Task: estimate the rev-vdW-DF2//r2SCAN+rVV10 result for bis(ethylcyclopentadienyl)ruthenium adsorbed on a full inhibitor layer of 1,3-diisopropylimidazol-2-ylidene (bound by IiPr + H* → C9H17N2*; 0.7 per nm²) on amorphous SiO₂ surface bearing 4.1 OH groups per nm² (1.45 nm² cell) (remark: not checked against measurements; one patch of a glass that a learned potential made; the slab has a lower form).
Answer: energy change on adsorption of the intact molecule (negative if bound) -0.83 eV

Q: What does optB88-vdW//r2SCAN+rVV10 give for bis(2,4-dimethylpentadienyl)ruthenium adsorbed on a full inhibitor layer of butanethiol (bound by BuSH → C4H9S* + ½ H2; 5.7 per nm²) on clean (0001) facet of Ru (1.57 nm² cell) (remark: not checked against measurements)?
A: The energy change on adsorption of the intact molecule (negative if bound) is -0.73 eV.